First-principles data

## Ca2Ni6GeC in R-3m, no. 166
DFT-r2SCAN results
absorption cross section per unit volume of a small sphere in water from 400 to 700 nm: 25 μm²/μm³
absorption cross section per unit volume of a small sphere in water from 700 to 1350 nm: 5.9 μm²/μm³

## ZnIn2SeS3 in P2/m, no. 10
r2SCAN with spin–orbit coupling results
r2SCAN band gap with spin-orbit coupling: 1.64 eV

## Hf4SiC2P in P-6m2, no. 187
DFT-r2SCAN results
Hf-5d N(E_F) per eV per Hf atom: 0.53
Si-3p N(E_F) per eV per Si atom: 0.097
C-2p N(E_F) per eV per C atom: 0.039
P-3p N(E_F) per eV per P atom: 0.069

## Y3ZrNi8 in R3m, no. 160
DFT-r2SCAN results
principal component of the electric field gradient at the zirconium site: 0.14 ×10²¹ V/m²
(V_xx − V_yy)/V_zz at the Zr site: 0.00
magnitude of C_Q(Zr): 0.576 MHz
highest nuclear quadrupole resonance frequency of zirconium: 0.173 MHz

## InTeI in P2_1/c, no. 14
r2SCAN+rVV10 results
bulk modulus: 15 GPa

## InAs3O9 in Cc, no. 9
DFT-r2SCAN results
bulk modulus divided by modulus of rigidity: 1.60
longitudinal elastic wave velocity (v_l): 4.28 km s⁻¹
transverse acoustic velocity: 2.50 km s⁻¹
v_m: 2.77 km s⁻¹
Debye temperature: 337 K
minimum lattice thermal conductivity: 0.86 W/m-K

## BaAg2SnTeS3 in P1, no. 1
DFT-HSE06 results
theoretical minimum direct energy gap: 1.48 eV
theoretical band gap with SOC: 1.31 eV
theoretical smallest same-k valence-to-conduction gap with SOC: 1.47 eV

## Sc4HfSb5 in Immm, no. 71
r2SCAN+rVV10 results
Sc 3d orbital occupancy per atom: 1.8
E_F-referenced center of mass of the occupied Sc 3d partial DOS: -2.51 eV
Hf 5d orbital occupancy per atom: 3.0
Sb 5s orbital occupancy per atom: 1.6
E_F-referenced center of mass of the occupied Sb 5s partial DOS: -9.82 eV
Sb 5p orbital occupancy per atom: 4.0

## MnSnS4 in P2/m, no. 10
r2SCAN+rVV10 results
shear modulus of elasticity: 22.7 GPa
Young modulus: 56.5 GPa
Poisson ratio (ν): 0.25
D_calc: 3.97 g/cm³
bulk modulus (K): 27.0 GPa
universal anisotropic index: 6.6

## NiMnTeS in R3m, no. 160
r2SCAN+rVV10 results
mean Bader charge on nickel atoms: -0.09 e
mean Bader charge on manganese atoms: 1.11 e
mean Bader charge on tellurium atoms: -0.08 e
mean Bader charge on sulfur atoms: -0.94 e

## Ti6Pd5Sn in Cmmm, no. 65
DFT-r2SCAN results
largest sphere-integrated spin magnetic moment: 0.72 μ_B

## NpGa2 in P6/mmm, no. 191, neptunium-237 Mössbauer spectra
DFT-r2SCAN results
Np Mössbauer isomer shift with respect to NpAl2: 18 mm/s

## Nb4AlB in P4/mcc, no. 124
DFT-r2SCAN results
Drude plasma frequency: 3.10 eV
root-mean-square Fermi velocity: 3.24 ×10⁵ m/s
product of resistivity and mean free path: 17.6 ×10⁻¹⁶ Ω m²
lowest plasma frequency ω_p: 2.81 eV
maximum Drude plasma frequency: 3.61 eV
ρλ product along the best axis: 13.8 ×10⁻¹⁶ Ω m²

## cobalt(II) hexafluoroarsenate (Co(AsF6)2) in P-1, no. 2
r2SCAN+U+rVV10 results
magnitude of C_Q(As): 25.4 MHz
highest nuclear quadrupole resonance frequency of arsenic: 12.8 MHz

## K2GaAlF6 in R-3, no. 148
DFT-r2SCAN results
non-SOC r2SCAN band gap: 4.84 eV

## YMgCo2Ge2 in P-3m1, no. 164
DFT-r2SCAN results
elastic tensor component C11: 223 GPa
elastic tensor component C12: 66.4 GPa
elastic tensor component C13: 46.1 GPa
elastic tensor component C33: 179 GPa
elastic tensor component C44: 62.5 GPa
elastic tensor component C14: 30.2 GPa

## Y3Au2Zn4 in C2/m, no. 12
DFT-r2SCAN results
imaginary part of the interband dielectric function at 0.5 eV: 64
imaginary part of the interband dielectric function at 0.75 eV: 53
imaginary part of the interband dielectric function at 1 eV: 36
imaginary part of the interband dielectric function at 1.25 eV: 20
imaginary part of the interband dielectric function at 1.5 eV: 16
imaginary part of the interband dielectric function at 2 eV: 11

## Y2ScPtGa3Ge2 in Amm2
DFT-r2SCAN results
elastic tensor component C44: 15.2 GPa
elastic tensor component C55: 57.2 GPa
elastic tensor component C66: 82.7 GPa

## TlAcW2O8 in C2/c, no. 15
DFT-r2SCAN results
density of states effective mass for electrons: 2.5 m0
electron effective density of states (Nc) at 300 K: 9.8e+19 per cm³
splitting between the lowest and second-lowest conduction bands: 0.12 eV
hole mass: 4.9 m0
m_h* (DOS): 11 m0
N_V (300 K): 9.5e+20 per cm³

## LaPdPO in P4/nmm, no. 129
DFT-r2SCAN results
principal component of the electric field gradient at the oxygen site: 0.70 ×10²¹ V/m²
(V_xx − V_yy)/V_zz at the O site: 0.00
magnitude of C_Q(O): 0.433 MHz
highest nuclear quadrupole resonance frequency of oxygen: 0.130 MHz

## NbRhIrZn in I-4m2
DFT-r2SCAN results
bulk modulus: 244 GPa

## Sc2PdGa in Pmma, no. 51
DFT-r2SCAN results
avg. Im ε_inter for λ from 800 to 2500 nm: 26

## Ca3Ga2 in P4/mbm, no. 127
DFT-r2SCAN results
atomic volume: 28.1 Å³/atom

## K2EuP4O12 in I-4
DFT-r2SCAN results
valence band edge splitting ΔE_v between spin channels: 5.83 eV
E_CBM(opposite spin) − E_CBM: 0.06 eV